DFT results

optB88-vdW//r2SCAN+rVV10 predicts that the reaction Ru(tmm)(CO)3 → Ru(tmm)(CO)2* + CO (Ru(tmm)(CO)3 = tricarbonyl(trimethylenemethane)ruthenium) at a full inhibitor layer of HCOOH (bound by HCOOH + OH* → CHO2* + H2O; 4.1 per nm²) on amorphous SiO2 with 4.1 OH/nm² (in-plane cell area 1.45 nm²) (remark: not checked against measurements; one patch of a glass that a learned potential made; the slab has a lower form) has a reaction energy (from the separated reactants to the adsorbed products) of 0.95 eV.
r2SCAN+rVV10 predicts that the reaction Ru(dmbd)(CO)3 → Ru(dmbd)(CO)2* + CO* (Ru(dmbd)(CO)3 = tricarbonyl(2,3-dimethylbutadiene)ruthenium) at a full inhibitor layer of bis(dimethylamino)dimethylsilane (bound by SiMe2(NMe2)2 → SiC6H17N2* + ½ H2; 1.9 per nm²) on Ru(0001) (clean surface) (in-plane cell area 1.57 nm²) (remark: not checked against measurements; the inhibitors move aside, over an unknown barrier) has a reaction energy (from the separated reactants to the adsorbed products) of -2.58 eV.
rev-vdW-DF2 predicts that the reaction CH3C(CH3)OH* → CH3C(CH2)OH* + H* on Rh(111) (remark: not checked against measurements) has a reaction energy (each species adsorbed separately) of -0.25 eV.
rev-vdW-DF2 gives surface decomposition of SiHCl2* to SiHCl* + Cl* on the Si termination of TiSi2(111) in the C54 phase (remark: not checked against measurements) a reaction energy (each species adsorbed separately) of -0.05 eV.
HSE06-D3(BJ)//r2SCAN+rVV10 predicts that the reaction Si-H* + GeCl4 → Si-Cl* + GeHCl3 on silicon (100) surface, 2×1 dimer reconstruction, with one hydrogen atom on each dimer atom (in-plane cell area 1.18 nm²) (remark: not checked against measurements) has a reaction energy (from the separated reactants to the adsorbed products) of -0.83 eV, a reaction energy (from the separated reactants to the separated products) of -0.45 eV and a desorption energy of the gaseous product of 0.38 eV.
rev-vdW-DF2 gives the reaction SiBr* + H* → HBr* + Si* on Mo(110) (remark: not checked against measurements) a reaction energy (each species adsorbed separately) of 1.53 eV.
optB88-vdW//rev-vdW-DF2 predicts that W(110): cyclo[CCHCH(O)CH2CH2CH]* → cyclo[CCCH2CH2CH(O)CH]* + H* (remark: not checked against measurements) has a reaction energy (each species adsorbed separately) of -0.86 eV.
r2SCAN+rVV10 gives the etch step NF3(g) → F (on 3 Ag) + NF2 (near the surface, with no covalent bond to it) (NF3 breaking its N-F bond) on clean Ag(111) slab (1.15 nm² slab cell) (remark: not checked against measurements; the path was followed in a higher electronic state) a reaction energy (from the separated reactants to the product) of -1.42 eV.